1. GaInAl2N4 (P4/mmm), at 8 GPa: PET-MAD-S 1.6 (machine-learned potential) atomic volume 9.5 Å^3/atom